HSE run on BaSi2As2 (P4_2mc, tetragonal) finished: calculated smallest direct band-gap energy E_g,dir = 0.91 eV, calculated SOC-corrected band gap = 0.81 eV
HSE run on LiCu2F4 (P21/m) finished: calculated smallest direct band-gap energy E_g,dir = 0.67 eV
r²SCAN run on Sn(SeO3)2 (Pa-3) finished: average Bader charge of Sn = 2.66 e, average Bader charge of Se = 2.13 e, average Bader charge of O = -1.15 e
r²SCAN+U run on BaCuCr2O8 (P-1, triclinic) finished: V/N = 13.3 Å³ per atom
r²SCAN+U run on LiCu(SO4)(OH) (P2_1/m, monoclinic) finished: magnetic moment per atom = 0.11 μB/atom
r²SCAN run on Sc2Zn2Sn (P4/mbm, tetragonal) finished: G-modulus = 55.4 GPa, Young's modulus = 136 GPa, Poisson's ratio ν = 0.23, D_calc = 5.79 g cm⁻³, hydrostatic bulk modulus = 83.1 GPa, universal anisotropy index (5G_V/G_R + K_V/K_R − 6) = 0.13
r²SCAN run on Sc7P3 (P6_3mc, hexagonal) finished: volume dependence of the magnetic moment, ∂ln m/∂ln V = -0.57, hydrostatic bulk modulus = 83.1 GPa
r²SCAN+U run on Li3W(PO4)2 (C2/m, monoclinic) finished: average QTAIM atomic volume of Li = 3.2 Å^3, average QTAIM atomic volume of W = 13.2 Å^3, average QTAIM atomic volume of P = 2.8 Å^3, average QTAIM atomic volume of O = 14.1 Å^3
r²SCAN+rVV10 run on Ba4Ge2Bi5 (P2/m) finished: abs. cross section per particle volume (small sphere in water, 400–700 nm) = 15 μm²/μm³, abs. cross section per particle volume (small sphere in water, 700–1350 nm) = 7.5 μm²/μm³
r²SCAN+U run on BaPuO4(OH)·H2O (P-1, triclinic) finished: zz component of the Ba electric-field-gradient tensor in its principal axis system = 9.73 ×10²¹ V/m², η_Q(Ba) = 0.61, abs(C_Q) for Ba = 55.5 MHz, highest nuclear quadrupole resonance frequency of barium = 29.4 MHz
r²SCAN run on MnNiCuGa (F-43m, cubic) finished: lightness (L*) = 71, CIE a* = 3, b* (CIELAB color) = 1, CIELAB chroma C* = 3
r²SCAN+rVV10 run on SrAu2GeSe2S2 (C2, monoclinic) finished: K/μ = 4.58, longitudinal sound velocity v_L = 2.58 km/s, shear sound velocity = 1.06 km/s, average sound speed v_avg = 1.20 km/s, Θ_D = 122 K, minimum lattice thermal conductivity = 0.30 W m-1 K-1
r²SCAN+rVV10 run on C10H14CrN2NaO8 (C2/c, monoclinic) finished: C46 = 1.6 GPa
r²SCAN run on NaLaCu2P2 (P-3m1, trigonal) finished: abs. cross section per particle volume (small sphere in water, 400–700 nm) = 11 μm²/μm³, abs. cross section per particle volume (small sphere in water, 700–1350 nm) = 2.5 μm²/μm³
r²SCAN+U+rVV10 run on KCoFe2Cl8 (P1, triclinic) finished: magnetic moment per atom = 0.50 μB/atom
r²SCAN run on Hf2ON2 (P1, triclinic) finished: m_e* (9° from [011]) = 0.60 m_e, m_e* (21° from [101]) = 0.71 m_e, m_e* (19° from [110]) = 0.86 m_e
r²SCAN+rVV10 run on C24H32Cl12N6O2Pd3 (P-1, triclinic) finished: zz component of the O electric-field-gradient tensor in its principal axis system = 16.6 ×10²¹ V/m², η_Q(O) = 0.96, abs(C_Q) for O = 10.3 MHz, highest nuclear quadrupole resonance frequency of oxygen = 2.74 MHz
r²SCAN+rVV10 run on KCdPaCl6 (P-31c) finished: average QTAIM atomic volume of K = 21.2 Å^3, average QTAIM atomic volume of Cd = 24.6 Å^3, average QTAIM atomic volume of Pa = 20.0 Å^3, average QTAIM atomic volume of Cl = 34.5 Å^3
r²SCAN+rVV10 run on C9H17NO3 (P-1, triclinic) finished: average QTAIM atomic volume of C = 7.5 Å^3, average QTAIM atomic volume of H = 5.8 Å^3, average QTAIM atomic volume of O = 15.8 Å^3, average QTAIM atomic volume of N = 13.8 Å^3
r²SCAN+U run on NaPuO3 (Pnma, orthorhombic) finished: magnetic moment per atom = 0.60 μB/atom
r²SCAN run on CaAuAl4 (Cmcm, orthorhombic) finished: average Bader charge of Ca = 1.31 e, average Bader charge of Au = -3.64 e, average Bader charge of Al = 0.58 e
r²SCAN run on Li2CrPoO6 (R3, rhombohedral) finished: n(Cr 3d) per atom summed over filled states = 3.9, occupied Cr 3d band centre relative to the VBM = -4.27 eV, n(Po 6p) per atom summed over filled states = 1.7, occupied Po 6p band centre relative to the VBM = -4.02 eV, n(O 2p) per atom summed over filled states = 4.9, occupied O 2p band centre relative to the VBM = -2.58 eV
r²SCAN+rVV10 run on BaPu4S8 (C2/m, monoclinic) finished: magnitude of the Pu spin magnetic moment with spin-orbit coupling = 4.17 μB, net μ_spin (SOC) = 17.38 μB per formula unit
r²SCAN shifted to the HSE06 gap run on AgBi(CO3)2 (C2/c, monoclinic) finished: zero-frequency electronic refractive index = 1.87, electronic contribution to the dielectric constant = 3.50, real refractive index (589 nm) = 1.91, long-wavelength birefringence = 0.158, birefringence at 589 nm = 0.172, constringence = 35
r²SCAN run on Zn4B2S6O25 (P-3, trigonal) finished: average QTAIM atomic volume of Zn = 8.8 Å^3, average QTAIM atomic volume of B = 1.1 Å^3, average QTAIM atomic volume of S = 3.4 Å^3, average QTAIM atomic volume of O = 14.3 Å^3
r²SCAN run on Ag2TiI6O18 (R-3) finished: bulk elastic modulus = 36 GPa
r²SCAN+rVV10 run on SbF3 (R-3) finished: ab-plane hole mass = 2.5 m_e, effective hole mass along the crystallographic c axis = 1.5 m_e
r²SCAN+rVV10 run on SbAsTeSe2 (R3m, rhombohedral) finished: K/μ = 1.55, longitudinal sound velocity v_L = 3.36 km/s, shear sound velocity = 1.98 km/s, average sound speed v_avg = 2.20 km/s, Θ_D = 218 K, minimum lattice thermal conductivity = 0.46 W m-1 K-1
HSE run on Cd2UTcO8 (Cmmm, orthorhombic) finished: calculated smallest direct band-gap energy E_g,dir = 1.99 eV
HSE run on GaNb4Te6Se2 (Imm2) finished: calculated E_g = 0.62 eV
r²SCAN run on ScPt2Ga (P6_3/mmc, hexagonal) finished: lightness (L*) = 74, CIE a* = 2, b* (CIELAB color) = 2, CIELAB chroma C* = 3
r²SCAN run on A-site-ordered perovskite NdCu3Ru4O12 finished: bulk elastic modulus = 237 GPa